First-principles data

Calculations on WSnSe2Te2 in P3m1 with r²SCAN+rVV10 yield a volume of 26 Å^3/atom. With SevenNet-0 (machine-learned potential), we obtain for Mo2Ti3Si2C7 in R3m ((0001)-plane biaxial strain: -0.75%) a lowest optical-branch frequency at the BZ center (negative for an imaginary mode) of 26.69 cm⁻¹. Calculations on IrPtSi in P4/nmm (same cell size and shape as PtNiSi) with vdW-DF-cx yield a density of electronic states g(E) within roughly 0.2 eV on either side of the Fermi level of 0.410 states/eV per atom. Calculations on Na3Ba2CaP2Bi in Amm2 with PBEsol (remark: without LO-TO splitting) yield a top zone-centre optical mode of 217 cm⁻¹. Calculations on TlLaS2 in R-3m with r²SCAN yield a harmonic average of the effective mass of holes over crystal directions of 0.435 mₑ. Calculations on Sc2Se3 in Pnma (+4.5% equibiaxial strain in (001), other strain components zero) with PBE0+SOC yield a calculated band-gap energy of 1.8 eV. As measured, unstrained Sc2Se3 (Fddd) has a band gap of 2.13 eV. With r²SCAN, we obtain for NbAlSrBaO6 in F-43m an elastic Debye temperature θD of 622.1 K. With PBEsol, we obtain for MgCN2 in R-3m (-2.4% uniaxial strain along [11-20]) an E_strained − E_unstrained of 2.646 meV per atom and a uniaxial stress (tension positive) of -3.155 GPa.